Compound & Space group & Case & Functional & Remark & Result \\
\hline
ordered Cd$_{0.5}$Zn$_{0.5}$O & P-4m2 & - & LDA & - & cell volume per atom 13.5 A^3/atom \\
Ir$_3$Hf$_2$Sc & P4/mmm & - & PET-OMAD-S (machine-learned potential) & - & cell volume per atom 16.8 A^3/atom \\
Ir2PtZn4 & Cmmm & - & SevenNet-l3i5 (machine-learned potential) & - & min. optical phonon freq. at Γ (imag. as negative) 70.44 cm^-1 \\
Hg$_5$CdSe$_2$Te$_4$ & Cm & at 2 GPa & LDA & - & cell volume per atom 30.7 A^3/atom \\
Sc2SbAsO6 & R3m & - & PBEsol & - & ε$_s$ 11.6 \\
In2Ti2O7 & C2/m & -3% biaxial strain in the (001) plane & MACE-MPA-0 (machine-learned potential) & - & min. optical phonon freq. at Γ (imag. as negative) 93.11 cm^-1 \\
Hf4BN3 & Pm-3m & - & LDA & - & theoretical electronic band gap 0.00 eV \\
FeCaSrBaO$_5$ & Imm2 & - & PBEsol & doubtful: the k-mesh, or the interpolation on it, may be too coarse & total magnetic moment per atom 0.31 Bohr magnetons per atom \\
scandium orthoniobate (ScNbO$_4$) & C2/c & - & HSE06 & doubtful & directionally averaged hole effective mass (harmonic mean) 2.406 m_0 \\
AlB2-type NbB2 & P6/mmm & - & PBEsol+SOC & - & DOS within ~0.2 eV of E$_F$ 0.333 states/eV per atom; ⟨v$_F$⟩ 8.316 10⁵ m/s \\
NbLaSr$_2$O$_6$ & Fm-3m & - & r2SCAN+D3(BJ)-ATM & - & min. optical phonon freq. at Γ (imag. as negative) -211.7 cm^-1; ⟨ε$_∞$⟩ 4.233; long-wavelength refractive index n$_∞$ averaged over polarisation directions 2.058; linear birefringence (e-ray index minus o-ray index) 0.000 \\
ordered Zr$_{0.5}$Ti$_{0.5}$W$_2$ & F-43m & - & HSE06 & - & theoretical electronic band gap 0.00 eV \\